Calculated properties

ScAl7N8 in Cm, interstitial Ru, an ordered alloy by r2SCAN (remark: the spin is unsure; a lower state may be missing) → local magnetic moment on the Ru atom in charge state +3, within its PAW sphere 0.66 μB, local magnetic moment on the Ru atom in charge state +1, within its PAW sphere 0.71 μB, local magnetic moment on the Ru atom in charge state 0, within its PAW sphere 1.52 μB, local magnetic moment on the Ru atom in charge state -1, within its PAW sphere 0.81 μB
rutile GeO$_2$, arsenic in an interstitial position, ground-state configuration along the migration path by PBEsol (remark: a rival form or path lies close; not checked against measurements) → relaxation volume in charge state +3 with the Fermi level at the valence band maximum 24.8 Å³, relaxation volume at charge +3, Fermi level at the bottom of the conduction band 49.5 Å³
β-Ga$_2$O$_3$, nitrogen-germanium pair (N$_{\mathrm{O}}$–Ge$_{\mathrm{Ga}}$), defect charge 0, 4-fold Ga site (Ga–O 1.84–1.87 Å) and 4-fold O site (O–Ga 1.87–2.07 Å) by r2SCAN → average Bader charge of 2 O atoms 2.3 Å from the defect center -1.30 e, Bader partial charge q on one oxygen atom lying 2.4 Å from the defect center -1.30 e, Bader partial charge q on one gallium atom lying 2.5 Å from the defect center 1.95 e, average Bader charge of 2 Ga atoms 2.6 Å from the defect center 1.96 e, average Bader charge of 4 O atoms 3.0 Å from the defect center -1.30 e, Bader partial charge q on one gallium atom lying 3.2 Å from the defect center 1.91 e
periclase (MgO), magnesium-site rhodium, defect charge +1, concentration 1e20 cm⁻³, carrier-phonon scattering not included by r2SCAN + T-matrix and Boltzmann transport (remark: this method missed its lab check on dopants that give free carriers; the defect's scattering is probably a little low) → 200 K lattice thermal conductivity 60.8 W m-1 K-1, 400 K lattice thermal conductivity 31.8 W m-1 K-1, 600 K lattice thermal conductivity 21.0 W m-1 K-1
Ir_6 on α-cristobalite SiO$_2$(101) with 4.9 F/nm², before reaction with the surface by r2SCAN+rVV10 (remark: this method missed its lab check; rests on an intact structure that is metastable against reacting with the surface; the flat form isn't level) → energy of the heaped or upright form less the flat-lying form -1.48 eV
vacant O site near the interface of the HfO$_2$/SiO$_2$ stack on the (001) face of Si, 0.1 Å into the amorphous HfO2 from interface 2, the first interface of SiO2 with HfO2, total charge +1, reaction: H in the O vacancy → the vacancy + H on a nearby anion by HSE06 (remark: one path at one site in one model; the products have a lower arrangement; not checked against measurements) → E$_a$,rev 0.56 eV, reaction energy ΔE$_r$ (E$_{FS}$ − E$_{IS}$) 1.31 eV
monoclinic HfO$_2$, hafnium-site manganese, charge -1, spin 2, about C1 symmetry, nucleus: O with 1 Mn at 1.88 Å and 2 Hf at 2.05 to 2.12 Å, 1.88 Å from the atom with the most spin by DD-PBE0 on HSE06 geometries → isotropic ¹⁷O hyperfine constant A$_{iso}$ 1.37 MHz, electron–nuclear dipolar coupling constant T for ¹⁷O (A∥ = A$_{iso}$ + 2T) 2.28 MHz, eQV_zz/h at the ¹⁷O nucleus -3.44 MHz, N↑ − N↓ in the atom's Voronoi cell 0.009 electrons
one Zr adatom on unsupported graphene with a double vacancy whose 4 dangling bonds are each capped by one H by rev-vdW-DF2 on r2SCAN+rVV10 geometries (remark: the same calculation in r2SCAN+rVV10 missed its lab check) → energy at the penetration transition state, referenced to the free atom -2.44 eV, ΔE$_{TS}$ for passing through the sheet (ref. adatom on pristine sheet) -0.29 eV